With ωB97M-V/SMD//B3LYP-D4, we obtain for the first intermediate in the aqueous oxidation of the Si-Si bond of Si(SiH3)F2-SiH3 (a cluster model of silicon) by H2O2 (1 further explicit water, etchant at 1 mol/L, multistep oxidation; at this point: adduct) a Wiberg bond index of the Si–Si bond to the leaving group of 0.94, a partial charge on the central Si from IAO population analysis of 1.12 e, an IAO charge on the leaving Si of 0.35 e and a Si-O Wiberg bond order (new bond) of 0.50. Calculations on the second transition state in the aqueous oxidation of the Si-Si bond of Si(NH2)3-SiH3 (a cluster model of silicon-rich nitride) by HO2⁻ (3 further explicit waters, etchant at 1 mol/L, multistep oxidation; at this point: Si-O forms, Si-Si breaks and O-O breaks) with ωB97M-V/SMD//B3LYP-D4 yield a Wiberg bond index of the Si–Si bond to the leaving group of 0.60, a partial charge on the central Si from IAO population analysis of 1.49 e and an IAO charge on the leaving Si of 0.17 e. Calculations on the transition state in the aqueous cleavage of the Si-Si bond of SiH3-SiH3 (a cluster model of silicon) by HF (no further explicit waters, etchant at 1 mol/L, direct path with no adduct; at this point: Si-F forms, Si-Si breaks and H transfer) with ωB97M-V/SMD//B3LYP-D4 yield a Wiberg bond index of the Si–Si bond to the leaving group of 0.43, a partial charge on the central Si from IAO population analysis of 0.74 e, an IAO charge on the leaving Si of 0.58 e and a Wiberg bond order of the Si–F bond being formed of 0.13. With ωB97M-V/SMD//B3LYP-D4, we obtain for the second transition state in the aqueous oxidation of the Si-Si bond of SiF3-Si(SiH3)2GeH3 (a cluster model of SiGe) by peracetic acid (3 further explicit waters, etchant at 1 mol/L, multistep oxidation; at this point: Si-O forms, Si-Si breaks, O-O breaks and H transfer) a Wiberg bond index of the Si–Si bond to the leaving group of 0.68, a partial charge on the central Si from IAO population analysis of 1.75 e and an IAO charge on the leaving Si of -0.17 e.